Calculated properties

Calculations on Sc3Nb on a-Al2O3 with r2SCAN (remark: a learned potential made the glass; this method failed a lab check: effective work function on HfO₂) yield an effective work function of the metal on the dielectric of 3.429 eV.
Calculations on largely disordered Ba on a-Al2O3, interfacial oxygen 7 nm⁻² with r2SCAN (remark: a learned potential made the glass; this method failed its lab check) yield an effective work function of the metal on the dielectric of 3.115 eV.
Calculations on crystalline MoTiN2 on a-ZrO2, interfacial oxygen 4.5 nm⁻² with r2SCAN (remark: a learned potential made the glass; this method failed its lab check) yield an effective work function of the metal on the dielectric of 5.085 eV.
With r2SCAN, we obtain for crystalline Mo3Ta on a-HfSiO4 (remark: a learned potential made the glass; this method failed its lab check) an effective work function of the metal on the dielectric of 4.197 eV.
Calculations on largely disordered MgSr on a-Al2O3, interfacial oxygen 7 nm⁻² with r2SCAN (remark: a learned potential made the glass; this method failed its lab check) yield an effective work function of the metal on the dielectric of 3.180 eV.
With r2SCAN, we obtain for crystalline Tl on a-Al2O3 (remark: a learned potential made the glass; this method failed its lab check) an effective work function of the metal on the dielectric of 3.717 eV.
Calculations on crystalline Nb3Zn on a-ZrO2, interfacial oxygen 4.5 nm⁻² with r2SCAN (remark: a learned potential made the glass; this method failed its lab check) yield an effective work function of the metal on the dielectric of 3.757 eV.
Calculations on NiOs on a-HfO2 with r2SCAN (remark: a learned potential made the glass; this method failed a lab check: effective work function on HfO₂) yield an effective work function of the metal on the dielectric of 4.405 eV.
With r2SCAN, we obtain for crystalline Zr3TaN4 on a-ZrO2, interfacial oxygen 7 nm⁻² (remark: a learned potential made the glass; this method failed its lab check) an effective work function of the metal on the dielectric of 4.093 eV.
With r2SCAN, we obtain for CoNi on a-HfO2 (remark: a learned potential made the glass; this method failed a lab check: effective work function on HfO₂) an effective work function of the metal on the dielectric of 4.337 eV.
Calculations on crystalline Mo3HfN4 on a-HfSiO4, interfacial oxygen 2 nm⁻² with r2SCAN (remark: a learned potential made the glass; this method failed its lab check) yield an effective work function of the metal on the dielectric of 4.656 eV.
Calculations on crystalline NbZn on a-ZrO2 with r2SCAN (remark: a learned potential made the glass; this method failed its lab check) yield an effective work function of the metal on the dielectric of 3.857 eV.
Calculations on largely disordered Y3Mg on amorphous ZrO2 with r2SCAN (remark: a learned potential made the glass; this method failed its lab check) yield an effective work function of the metal on the dielectric of 3.575 eV.
With r2SCAN, we obtain for Pt3Lu on a-ZrO2 (remark: a learned potential made the glass; this method failed a lab check: effective work function on HfO₂) an effective work function of the metal on the dielectric of 4.590 eV.
Calculations on Co3Ir on a-SiO2 with r2SCAN (remark: a learned potential made the glass) yield an effective work function of the metal on the dielectric of 4.346 eV, a work function of the separated electrode of 4.448 eV and an unrelaxed Wad of 0.976 J/m^2.
Calculations on crystalline V3TaN4 on amorphous Al2O3 with 7 O/nm² between them with r2SCAN (remark: a learned potential made the glass; this method failed its lab check) yield an effective work function of the metal on the dielectric of 6.221 eV.
Calculations on crystalline HfTiC2 on a-Al2O3, interfacial oxygen 4.5 nm⁻² with r2SCAN (remark: a learned potential made the glass; this method failed its lab check) yield an effective work function of the metal on the dielectric of 3.641 eV.
With r2SCAN, we obtain for crystalline Cu3Ir on a-HfSiO4, interfacial oxygen 2 nm⁻² (remark: a learned potential made the glass; this method failed its lab check) an effective work function of the metal on the dielectric of 5.300 eV.
With r2SCAN, we obtain for largely disordered BaW on a-ZrO2, interfacial oxygen 7 nm⁻² (remark: a learned potential made the glass; this method failed its lab check) an effective work function of the metal on the dielectric of 3.386 eV.
With r2SCAN, we obtain for Pt3Ga on a-SiO2 (remark: a learned potential made the glass) an effective work function of the metal on the dielectric of 4.861 eV, a work function of the separated electrode of 5.058 eV and an unrelaxed Wad of 0.232 J/m^2.
With r2SCAN, we obtain for crystalline MoTaN2 on a-HfSiO4, interfacial oxygen 7 nm⁻² (remark: a learned potential made the glass; this method failed its lab check) an effective work function of the metal on the dielectric of 5.518 eV.
With r2SCAN, we obtain for crystalline V3ZrN4 on a-ZrO2, interfacial oxygen 7 nm⁻² (remark: a learned potential made the glass; this method failed its lab check) an effective work function of the metal on the dielectric of 5.022 eV.
Calculations on largely disordered Sc3Ni on amorphous HfO2 with 4.5 O/nm² between them with r2SCAN (remark: a learned potential made the glass; this method failed its lab check) yield an effective work function of the metal on the dielectric of 3.576 eV.
With r2SCAN, we obtain for crystalline Zr3Hf on a-HfO2 (remark: a learned potential made the glass; this method failed its lab check) an effective work function of the metal on the dielectric of 3.568 eV.
Calculations on CaCo on a-HfO2 with r2SCAN (remark: a learned potential made the glass; this method failed a lab check: effective work function on HfO₂) yield an effective work function of the metal on the dielectric of 3.246 eV.
With r2SCAN, we obtain for crystalline Ni3Al on amorphous ZrO2 (remark: a learned potential made the glass; this method failed its lab check) an effective work function of the metal on the dielectric of 4.205 eV.
Calculations on crystalline Zr on amorphous Al2O3 with 7 O/nm² between them with r2SCAN (remark: a learned potential made the glass; this method failed its lab check) yield an effective work function of the metal on the dielectric of 3.472 eV.
With r2SCAN, we obtain for Pt3V on a-ZrO2 (remark: a learned potential made the glass; this method failed a lab check: effective work function on HfO₂) an effective work function of the metal on the dielectric of 4.699 eV.
With r2SCAN, we obtain for MoW on a-HfO2 (remark: a learned potential made the glass; this method failed a lab check: effective work function on HfO₂) an effective work function of the metal on the dielectric of 3.895 eV.
Calculations on largely disordered Sc3Nb on a-ZrO2, interfacial oxygen 7 nm⁻² with r2SCAN (remark: a learned potential made the glass; this method failed its lab check) yield an effective work function of the metal on the dielectric of 3.354 eV.
Calculations on crystalline HfC on a-ZrO2, interfacial oxygen 7 nm⁻² with r2SCAN (remark: a learned potential made the glass; this method failed its lab check) yield an effective work function of the metal on the dielectric of 3.617 eV.
With r2SCAN, we obtain for crystalline Rh3Ta on amorphous Al2O3 with 7 O/nm² between them (remark: a learned potential made the glass; this method failed its lab check) an effective work function of the metal on the dielectric of 5.999 eV.